DFT results

At the DFT-LDA level, ordered Sn0.25Si0.25Ge0.5 (space group P3m1, no. 156) (+2% biaxial strain in the (0001) plane) shows an electronic DOS in a window of about ±0.4 eV centered on the Fermi energy of 0.120 states/eV per atom.
At the MACE-MPA-0 (machine-learned potential) level, Ta6CN5 (space group Amm2, no. 38) shows a lowest zone-center optical phonon frequency (negative if imaginary) of 45.30 cm⁻¹.
According to r2SCAN meta-GGA, Cd2Al3GaS8 (space group C2, no. 5) has an average electron effective mass of 0.27 mₑ.
According to GGA-PBEsol, a neutral N vacancy (V_N) in LiH2N (space group C2, no. 5) (32-atom supercell, elemental reference states) has an E_f of 3.20 eV.
According to GGA-PBEsol, Cr2VAs2I2 (space group C2/m, no. 12) has a length of lattice vector a of 13.46 Å, a unit-cell parameter b of 3.801 Å, a cell parameter along the c axis of 6.778 Å, a density of 5.919 g/cm³, an average distance from each atom to its closest neighbor of 2.546 Å and a β (conventional cell) of 115.4 degrees.
At the HSE06@PBE level, the Nowotny–Juza LiMgAs (110) surface (film 11.0 angstroms in thickness) shows an IP of 4.96 eV.
According to WC, the In2GaP3 (100) surface (space group I-4m2, no. 119) (film 8.1 angstroms in thickness) has a CBM depth below vacuum of 3.91 eV.
At the PW91 level, Pd (space group Fm-3m) (remark: doubtful) shows an electronic DOS in a window of about ±0.4 eV centered on the Fermi energy of 1.616 states/eV per atom.
At the r2SCAN meta-GGA level, a substitutional F impurity at the O site (F_O) in rutile HfO2 (space group P42/mnm, no. 136) (6.25% F doping) shows a length of lattice vector a of 4.841 Å, a cell parameter along the c axis of 3.207 Å, a mean dopant–neighbour distance over the 3 closest atoms of 2.251 Å and an atomic volume change ΔΩ/Ω_0 of 1.016 %.
At the SevenNet-l3i5 (machine-learned potential) level, Ta2Pt2S5ClSe2 (space group Cm, no. 8) (near pair) (remark: doubtful: it includes the strain energy of another functional's geometry) shows an E_int of the pair (< 0 for attraction) of -0.167 eV.
According to PBE+D3(BJ), As substituting for S in W2SSe3 (space group P3m1) (1 in 4) has a substitution energy of 1.97 eV.
According to GGA-PBE, the (010) surface of PtSi2C2Sn (space group Imm2) (9.7 Å film) has an E_vac − E_F of 4.82 eV.
At the PET-OMat-S (machine-learned potential) level, a neutral S vacancy (V_S) (site 1 of 6) in ordered Hg0.5Cd0.5S (space group Cm, no. 8) (36-atom supercell, elemental reference states) shows an E_f of 1.65 eV.
At the vdW-DF-C09 level, Pb substituting for Al (site 2 of 2) in InGaAl2O6 (space group R3) (1 in 8) shows a cell spin magnetic moment of 0.926 μ_B and a largest single-site spin moment (m_max) of 0.247 μ_B.
At the GGA-PBE level, a sheet of Sn2Se3S (remark: doubtful: it includes the strain energy of another functional's geometry) shows a ΔE_f of -0.32 eV atom⁻¹.
According to GGA-PBE, a neutral P vacancy (V_P) in Al2NP (space group R3m, no. 160) (+0.75% biaxial strain in the (0001) plane of the ordered structure, 28-atom supercell, referenced to the pure elements) has an E_f of 1.59 eV.